Experimentally, OsSi2 (orthorhombic, Cmce) has a density of 9.66 g/cm³. r²SCAN gives OsSi<sub>2</sub> (Fm-3m, #225) a theoretical density of 8.935 g/cm^3, an average nearest-neighbor distance of 2.459 angstrom, a lattice parameter a of 5.679 angstrom and an average Os-site bond length (8 nearest neighbors) of 2.459 angstrom.
In the lab, Cs2ZnCl4 (Pnma) shows a density of 3.329 g/cm³ (pycnometry). HSE06 predicts that Cs2ZnCl4 (I4/mmm) has a theoretical density of 3.519 g/cm^3, an average nearest-neighbor distance of 2.759 angstrom, a lattice parameter a of 5.179 angstrom, a lattice parameter c of 16.64 angstrom and an average Cs-site bond length (9 nearest neighbors) of 3.580 angstrom.
r²SCAN predicts that ScHfSnN (P-6m2, #187) has a theoretical density of 8.866 g/cm^3, an average nearest-neighbor distance of 2.439 angstrom, a lattice parameter a of 3.266 angstrom, a lattice parameter c of 14.45 angstrom and an average Hf-site bond length (3 nearest neighbors) of 2.274 angstrom.
r²SCAN predicts that ordered In<sub>2.5</sub>Ga<sub>0.5</sub>P<sub>2</sub>Bi (P3m1, #156) has a theoretical density of 5.729 g/cm^3, an average nearest-neighbor distance of 2.576 angstrom, a lattice parameter a of 4.301 angstrom, a lattice parameter c of 21.45 angstrom and an average Bi-site bond length (4 nearest neighbors) of 2.835 angstrom.
rVV10 gives TiGeS2Se2 (P-3m1) a theoretical density of 4.364 g/cm^3, an average nearest-neighbor distance of 2.532 angstrom, a lattice parameter a of 3.560 angstrom, a lattice parameter c of 11.88 angstrom and an average Ti-site bond length (6 nearest neighbors) of 2.475 angstrom.
PBEsol predicts that InLa<sub>2</sub> (I4/mmm, #139) has a theoretical density of 7.395 g/cm^3, an average nearest-neighbor distance of 3.346 angstrom, a lattice parameter a of 4.159 angstrom, a lattice parameter c of 10.19 angstrom and an average In-site bond length (8 nearest neighbors) of 3.380 angstrom.
HSE06 predicts that NaPN<sub>2</sub> (Fd-3m, #227) has a theoretical density of 2.759 g/cm^3, an average nearest-neighbor distance of 1.951 angstrom, a lattice parameter a of 7.335 angstrom and an average Na-site bond length (20 nearest neighbors) of 3.095 angstrom.
PBEsol gives La2O2Te (P-3m1) a theoretical density of 6.652 g/cm^3, an average nearest-neighbor distance of 2.552 angstrom, a lattice parameter a of 4.099 angstrom, a lattice parameter c of 7.503 angstrom and an average La-site bond length (4 nearest neighbors) of 2.425 angstrom.
r²SCAN gives Sc<sub>2</sub>NiPd (P4/mmm, #123) a theoretical density of 6.336 g/cm^3, an average nearest-neighbor distance of 2.764 angstrom, a lattice parameter a of 3.195 angstrom, a lattice parameter c of 6.547 angstrom and an average Ni-site bond length (8 nearest neighbors) of 2.737 angstrom.
r²SCAN predicts that Ca<sub>2</sub>Cl<sub>3</sub>F (Pmn2<sub>1</sub>, #31) has a theoretical density of 2.667 g/cm^3, an average nearest-neighbor distance of 2.548 angstrom, a lattice parameter a of 3.906 angstrom, a unit cell dimension b of 7.002 angstrom, a lattice parameter c of 9.357 angstrom and an average distance d<sub>avg</sub> from F to the 3 nearest atoms of 2.297 angstrom.
r²SCAN gives Ru2InSn (P4/mmm) a theoretical density of 11.07 g/cm^3, an average nearest-neighbor distance of 2.769 angstrom, a lattice parameter a of 4.520 angstrom, a lattice parameter c of 3.199 angstrom and an average Ru-site bond length (12 nearest neighbors) of 2.911 angstrom.
r²SCAN predicts that L12 Mn<sub>3</sub>Ge (Pm-3m, #221) (+2.4% uniaxial strain along [001]) has a theoretical density of 7.211 g/cm^3, an average nearest-neighbor distance of 2.656 angstrom, a shortest Mn–neighbor distance in the first coordination shell of 2.656 angstrom, a first-shell Mn bond distance (max.) of 2.698 angstrom and a strain averaged over the two transverse directions of -0.699 %.
PBEsol gives La3Ge (Pm-3m) a theoretical density of 7.355 g/cm^3, an average nearest-neighbor distance of 3.393 angstrom, a lattice parameter a of 4.798 angstrom and an average Ge-site bond length (12 nearest neighbors) of 3.393 angstrom.
In the lab, unstrained NbO (Pm-3m) shows a density of 7.3 g/cm³ (X-ray). r²SCAN predicts that NbO (Pm-3m, #221) (+3% biaxial strain in the (110) plane) has a theoretical density of 6.955 g/cm^3, an average nearest-neighbor distance of 2.120 angstrom, a shortest O–neighbor distance in the first coordination shell of 2.120 angstrom, a first-shell O bond distance (max.) of 2.172 angstrom and a relative change in the (110) interplanar spacing of -2.030 %.
r²SCAN predicts that ZnInGaS3Te (P1) has a theoretical density of 4.441 g/cm^3, an average nearest-neighbor distance of 2.373 angstrom, a lattice parameter a of 5.709 angstrom, a unit cell dimension b of 5.719 angstrom, a lattice parameter c of 6.585 angstrom and an average distance d<sub>avg</sub> from S to the 3 nearest atoms of 2.384 angstrom.
HSE06 gives Ce<sub>3</sub>SnO<sub>8</sub> (Pm-3m, #221) a theoretical density of 7.332 g/cm^3, an average nearest-neighbor distance of 2.265 angstrom, a lattice parameter a of 5.326 angstrom, an average distance d<sub>avg</sub> from Ce to the 8 nearest atoms of 2.328 angstrom and an average distance d<sub>avg</sub> from Sn to the 8 nearest atoms of 2.244 angstrom.